First-principles data

Sc6P5S [C2/m]
functional: r²SCAN
intraband plasma frequency: 3.53 eV
r.m.s. Fermi speed: 7.27 ×10⁵ m/s
ρ0 × λ: 29.0 ×10⁻¹⁶ Ω m²
ωp,min: 3.46 eV
maximum plasma energy ħω_p: 3.63 eV
ρ0λ along the best axis: 27.4 ×10⁻¹⁶ Ω m²

cubic ZnAgPdSc [F-43m]
functional: r²SCAN
intraband plasma frequency: 6.05 eV
r.m.s. Fermi speed: 6.82 ×10⁵ m/s
ρ0 × λ: 9.42 ×10⁻¹⁶ Ω m²